Cd (#194), cleavage fracture on (10-10) planes, cut across the 1.71 Å interlayer gap
functional: PBEsol on rescaled r²SCAN geometries
remark: not checked against measurements
rigid work of separation (both faces together, unrelaxed): 1.367 J/m²
peak traction (in rigid separation, estimated at r2SCAN's peak opening): 9.16 GPa

a-Si:H (10% H, H12Si108 cell), one Ar atom, at one cell's bottleneck, in a ring of 11 Si atoms, centred 2.18 Å from the nearest atom of the undisturbed glass, closest contact Ar to Si 2.61 Å, at the transition state
functional: r²SCAN+rVV10
remark: a learned potential made the glass
Bader charge of Ar: -0.17 e
largest displacement of an atom of the glass: 0.62 Å
strain energy of the glass: 1.51 eV

amorphous indium gallium zinc oxide with an atomic ratio of In:Ga:Zn = 4:1:1, In atom (bonded to 5 O; 2.64 Å from the defect) at an O vacancy holding two H (charge +2; as one H on metal and a hydroxyl; the missing O was bonded to 3 In; nearest metals In at 2.1 Å, In at 2.1 Å, In at 2.2 Å, In at 3.0 Å and In at 3.5 Å)
functional: LAK on r²SCAN geometries
remark: such values missed their lab check, which had only other elements; a learned potential made the glass; the structure isn't a minimum in HSE06
quadrupole coupling C_Q of ¹¹⁵In: 236 MHz

a shorted capacitor of tetragonal (P42/nmc) HfO2 (100) between N-ended TiN(111) electrodes, 8 cation planes thick, clamped to the polar phase's lattice, pseudocubic indices, fourfold axis in the plane along the polar phase's long axis, rock-salt TiN strained to fit the film, abrupt single-domain model, at the narrower of its two interfaces
functional: r²SCAN+rVV10
remark: not checked against measurements; an electrode reconstructed; the film reconstructed here
distance from the film's outermost cations to the electrode's first plane: 3.20 Å
buckling of the electrode's first plane: 0.30 Å
Bader charge of the nearer half of the electrode: -0.04 e/nm²
mean Bader charge of the film's outermost O: -1.28 e
greatest height of the film's O beyond its outermost cations: 0.81 Å

AlP (F-43m) with a substitutional germanium concentration of 1.5×10²¹ cm⁻³ (6.25% of the aluminum sublattice), neutral dopants arranged periodically, fixed undoped r2SCAN cell, without spin-orbit interaction
functional: HSE06 on r²SCAN geometries
remark: not checked against measurements
Fermi level above the conduction band edge (undoped host with as many electrons in jellium): 0.548 eV

CH3CHCH2* → CH3CHCH* + H* on Rh(100)
functional: harmonic transition-state theory on rev-vdW-DF2
remark: this method missed its lab check on barriers
log10 of the forward rate constant in s⁻¹ (200 °C): 10.5
log10 of the forward rate constant in s⁻¹ (300 °C): 10.9
log10 of the forward rate constant in s⁻¹ (400 °C): 11.2
log10 of the backward rate constant in s⁻¹ (300 °C, per site at unit coverages): 8.2
log10 of the reaction probability per collision from the gas (300 °C): 0.0

single Ru adatom at an A step (with a square microfacet), with Co in every third site of its edge, of Ru(0001)
functional: RPBE
remark: the same calculation in r2SCAN+rVV10 missed its lab check on metal adatoms; functionals disagree on its spin; the added element's arrangement is assumed
adsorption energy at the step's foot, from the free atom (negative if bound): -5.682 eV

gaseous InMe(NH3), name: ammine(methyl)indium
functional: binary-encounter-Bethe (BEB) theory on G0W0 levels//ωB97X-D3(BJ)
remark: not checked against measurements
electron-impact ionization rate coefficient (Maxwellian electrons, kT = 2 eV): 1.4e-15 m³/s
electron-impact ionization rate coefficient (Maxwellian electrons, kT = 3 eV): 6.4e-15 m³/s
electron-impact ionization rate coefficient (Maxwellian electrons, kT = 5 eV): 2.7e-14 m³/s
electron-impact ionization rate coefficient (Maxwellian electrons, kT = 10 eV): 1e-13 m³/s

the gas-phase dissociation TaCl5(NH3) → TaCl4(NH3) + Cl
functional: CCSD(T)//ωB97X-D3(BJ)
remark: not checked against measurements
bond dissociation energy at 0 K: 3.75 eV

amorphous Ga-Zn mixed oxide with a molar Ga-to-Zn ratio of 1:1, Zn atom (bonded to 4 O; 2.44 Å from the defect) at interstitial H (charge +1; as a hydroxyl; nearest metals Zn at 2.4 Å, Zn at 2.4 Å, Zn at 2.4 Å, Zn at 2.7 Å and Ga at 2.7 Å)
functional: r2SCAN meta-GGA
remark: such values missed their lab check; a learned potential made the glass
quadrupole coupling C_Q of ⁶⁷Zn: 23.8 MHz
field-gradient asymmetry η: 0.34

sulfur at the coincidence-lattice interface between the (0001) face of Ru and the (001) face of TiN, substitution at the most open Ru site, coverage one solute per 1.01 nm², 16 and 11 surface cells matched, relative rotation 4.3°, TiN strained 3.1% and -0.2%
functional: r2SCAN meta-GGA
remark: not checked against measurements; an idealized interface, with no sites tried inside the TiN
segregation energy from a substitutional site in bulk Ru (negative if bound): -0.69 eV

a-In2O3, O atom (bonded to 4 In; 3.92 Å from the defect) at interstitial H (charge -1; as a hydroxyl; nearest metals In at 2.5 Å, In at 2.6 Å, In at 2.6 Å, In at 2.7 Å and In at 3.0 Å)
functional: r2SCAN meta-GGA
remark: not checked against measurements; a learned potential made the glass; it may ionize in a larger cell; metals trap two of the electrons, and in HSE06 such forms are almost never as stable as charge +1; includes a lasting rearrangement of the glass; without the cell's charged background, about 0.2 eV higher per unit of positive charge; with the core hole its sign may differ
initial-state O 1s binding-energy shift (relative to its element's mean in the defect-free film): 0.20 eV
initial-state O 1s binding-energy shift (relative to the same atom without the defect): 0.08 eV

wurtzite AlN with Zn on 16.7% of the cation sites and Hf on 16.7% of the cation sites, (0001) film at +1% biaxial strain, one quasi-random Al32Zn8Hf8N48 cell, uniform polarization reversal through the layered hexagonal structure
functional: r²SCAN+rVV10
remark: not checked against measurements
switching barrier: 255.6 meV per formula unit
energy of the reversed state relative to the start, with the dopants left in place: -7.9 meV per formula unit
spontaneous polarization (half the charge switched along c): 114.8 μC/cm²

theta-Al2O3 (C2/m), Si on Al's site, charge 0, spin 1/2, on the Al site with 4 O at a mean 1.77 Å, about C1 symmetry, nucleus: Si with 4 O at 1.69 to 1.75 Å, part of the defect and with the most spin
functional: r²SCAN on HSE06 geometries
remark: this charge is never the stable one; the isotropic part lacks core polarization
isotropic ²⁹Si hyperfine coupling a: -632 MHz
axial ²⁹Si hyperfine coupling b (A∥ = a + 2b): -35.7 MHz

Hf monomer on Ta(100)
functional: r²SCAN+rVV10
distance to the nearest Ta atom (at its lowest site): 2.82 Å
height above the clean surface's outermost atom (at its lowest site): 1.68 Å
Bader charge (at its lowest site): 0.22 e
magnitude of its Hirshfeld spin moment (at its lowest site): 0.86 μB

diffusion of the interstitial H along the coincidence interface of Si-terminated NiSi2(111) with Ta-terminated WC-type TaN(0001), coincidence-site match of 7:12 surface cells, θ = 10.9°, TaN strain -1%, -1%
functional: DFT (PBEsol)
remark: the same calculation in r2SCAN missed its lab check; an idealized interface
segregation energy from the same defect in bulk NiSi2 (negative if bound): -1.67 eV

monoclinic ZrO2 (#14), C substitutional on O, O site surrounded by 3 Zr atoms averaging 2.09 Å away, m_tot(q = +5) = 1 μB, m_tot(q = +4) = 0 μB, q = +5 not in its ground-state configuration
functional: HSE06 hybrid DFT
remark: it has rearranged away from the named sites; one charge is never the lowest (negative U); one vibration describes it poorly; the host also self-traps holes; such barriers missed their lab check, and real ones can be far lower
classical capture barrier from the configuration-coordinate curves (hole capture at charge +4): 0.15 eV
Marcus capture barrier (hole capture at charge +4): 0.03 eV

TaC (#225), sheared along [1-10] on (110), cell otherwise free to relax
functional: r2SCAN meta-GGA
remark: past the first instability in r2SCAN
strain normal to the plane (at 24.5% shear strain): 9.7 %

clean GaN(10-10) surface, ordered monolayer of the thiol C6HF5S (R-SH → RS* + H*, R = pentafluorophenyl, H* on a surface anion), 3.04 × 10¹⁴ molecules/cm², 1 per cell
functional: rev-vdW-DF2
remark: this kind of calculation missed its lab check; such changes were mostly too negative
change in work function on coating (the step in the vacuum level, with no band bending): 0.46 eV

gas-phase proton-transfer reaction PtCl2(CO)2 + CH3CH2OH → Pt(CH3CH2O)Cl(CO)2 + HCl
functional: transition-state theory with Eckart tunneling on ωB97M-V//ωB97X-D3(BJ)
remark: this method missed its lab check on rates
log10 of the reaction probability per collision (100 °C, high-pressure limit): -17.3
log10 of the reaction probability per collision (200 °C, high-pressure limit): -14.9
log10 of the reaction probability per collision (300 °C, high-pressure limit): -13.3
log10 of the reaction probability per collision (400 °C, high-pressure limit): -12.2

amorphous SiOₓ with x = 1.5 (modelled as Si44O66), reaction Si-Si + HCl → Si-Cl + H-Si of one molecule with one Si-Si bond, at one 2.3 Å bond picked for a low transition state, with the attacked Si bonded to 2 O and 2 Si, and the leaving Si to 3 O and 1 Si at angles of 107°, 108° and 116° to the bond
functional: PBE0-D3(BJ) on r²SCAN+rVV10 geometries
remark: the glass is a bond-switching model
calculated gap of the cell at Γ (before the molecule comes): 4.58 eV
calculated gap of the cell at Γ (with the molecule beside it, before it reacts): 4.62 eV
calculated gap of the cell at Γ (at the transition state): 4.60 eV
calculated gap of the cell at Γ (in the product): 4.66 eV

interstitial Si near the interface of SiO2 on Si(001) (model 3), 1.0 Å into the amorphous SiO2 from interface 1, bonded to 3 O at charge +2, bonded to 1 H + 3 Si at charge 0, Fermi level at the VBM of Si, against Si
functional: HSE06 hybrid DFT
remark: one site in one model; the defect moves or rebonds away from this site; not checked against measurements
formation energy (charge +1): 2.37 eV

bilayer of GaSe-type Ga2SeTe (Se-Ga-Ga-Te from the bottom) on ZrSe2 with its upper layer shifted 7/12 of the cell's long diagonal from AbC CbbC stacking, notation read upward, anions as capital letters, coherently strained to a shared lattice, AbC-AccA at 1/3
functional: r²SCAN+rVV10
remark: not checked against measurements
energy relative to AbC AccA stacking: 18.12 meV per unit cell
interlayer spacing between the facing atomic planes: 3.287 Å
electrostatic potential step (vacuum above minus below): 341.0 mV

amorphous In-Zn mixed oxide with a molar In-to-Zn ratio of 1:1, 36 In atoms, quenched structure 5, no defects
functional: LAK on r²SCAN geometries
remark: such values missed their lab check, which had only other elements; a learned potential made the glass
mean size of the quadrupole coupling C_Q of ¹¹⁵In (over all): 177 MHz
mean size of the quadrupole coupling C_Q of ¹¹⁵In (over the 16 bonded to 5 O): 198 MHz
mean size of the quadrupole coupling C_Q of ¹¹⁵In (over the 19 bonded to 6 O): 157 MHz

aqueous scission of the Si-Si bond in Si(OH)F-Si by water, assisted by NH3, on the edge of a 10-atom silicon cage terminated with H, a cluster model of Si (100), 1 M etchant, 3 more waters treated explicitly, associative channel
functional: r²SCAN-D4/SMD//B3LYP-D4
remark: this method missed its lab check
Gibbs energy of the product complex relative to the separated reactants (25 °C): -89.0 kJ/mol

bare, unpassivated (001) surface of the C54 polymorph of TiSi2, reacted GeCl4 (split into Ge (on Si) and 4 × Cl (on Ti)), θ = 0.64 nm⁻²
functional: r²SCAN on r²SCAN+rVV10 geometries
remark: the thin slab distorts; the surface is metastable, as it has a lower form; other products may be lower
work function with the adsorbate: 4.80 eV

amorphous SiO2 surface carrying 4.1 × 10¹⁴ OH/cm², band of the C-C stretch of CH3 bonded to C (mixed with the N-C stretch of CH2 bonded to C and N; the lower in wavenumber of 2 such; one mode per cell) at the reacting site after the step O-H* + (O)2Hf(NEtMe)2* → (O)3Hf(NEtMe)* + HNEtMe (earlier: Hf(NEtMe)4 binds at O-H and loses NEtMe as HNEtMe, then the grafted group loses NEtMe as HNEtMe to another O-H), 1.5 nm² surface cell
functional: r²SCAN+rVV10
remark: such values missed their lab check in r2SCAN+rVV10; one small patch, and a learned potential made the glass; the product may have lower forms
harmonic wavenumber: 897 cm-1
harmonic wavenumber with D in place of H: 743 cm-1

inward diffusion of C at the Ni/Si-terminated NiSi(111) surface, axes b < a < c, 1.3 C atoms/nm², from its most stable site up to 2.15 Å deep to that 2.15 to 4.3 Å deep
functional: rev-vdW-DF2
remark: not checked against measurements; a host atom moved far off its site; not the effective barrier, as the route passes a lower minimum that would trap the atom
energy of the saddle point relative to the starting site (without zero-point energy): 1.15 eV

gas-phase reaction of the iridium amidinate complex Ir(Me-amd)(CO)2 with CH3 to form Ir(CH3NC(CH3)NCH2)(CO)2 and CH4, Me-amd: N,N'-dimethylacetamidinate
functional: ωB97X-D3(BJ)
reaction entropy at 298 K and 1 bar: -23.4 J/(mol K)
zero-point contribution to the reaction enthalpy: 7.9 kJ/mol

(2×1)-reconstructed Si0.5Ge0.5(100) surface with each dimer atom terminated by one hydrogen atom, etch step (*GeH)(*Si)2SiH + H2O2(g) → (*GeH)(*Si)SiH(OH) + *Si(OH) (H2O2 breaking the Si-Si back bond), reacting Si initially bonded to H (1.49 Å), Si (2.35 Å), Si (2.36 Å) and Ge (2.46 Å), breaking the 2.36 Å bond, cell area 1.22 nm²
functional: HSE06-D3(BJ)//r²SCAN+rVV10
remark: its k-points omit Γ, so the gap may be too wide; one random arrangement of the alloy
calculated gap of the thin slab with its surface states (before the step): 2.07 eV
highest occupied level of the slab (before the step, relative to vacuum): -5.27 eV
lowest unoccupied level of the slab (before the step, relative to vacuum): -3.20 eV
calculated gap of the thin slab with its surface states (after the step, with any gaseous product gone): 2.16 eV
highest occupied level of the slab (after the step, with any gaseous product gone, relative to vacuum): -5.01 eV
lowest unoccupied level of the slab (after the step, with any gaseous product gone, relative to vacuum): -2.86 eV

Br/Al(110) at a coverage of 4.4 atoms/nm², recoil ejection of Br from the surface, outermost Br coordinated to 1 Al of the surface, one run after a 3.873 eV kick straight out along the normal, lateral cell area 0.90 nm², 0 K
functional: r²SCAN molecular dynamics
angle of its flight from the normal (as the BrAl comes clear): 5 degrees
kinetic energy of its lateral motion (as the BrAl comes clear): 0.00 eV
kinetic energy of its rotation and vibration (as the BrAl comes clear): 0.91 eV
kinetic energy of the slab (as the BrAl comes clear): 0.22 eV
largest displacement in the slab (as the BrAl comes clear): 0.20 Å

4H-SiC, pair made of F in an interstitial position and a Mg substitutional on Si, 4H polytype, charge -1, on the Si site with 4 C at 1.88 to 1.89 Å, atom: C with 1 F at 1.44 Å and 3 Si at 1.87 to 1.88 Å, 1.4 Å from the defect
functional: HSE06 ΔSCF on r²SCAN geometries
remark: such values missed their lab check
core-level C 1s binding-energy shift (relative to the same site in the perfect crystal): 1.76 eV
core-level C 1s binding-energy shift (relative to the mean over C's sites in the perfect crystal): 1.78 eV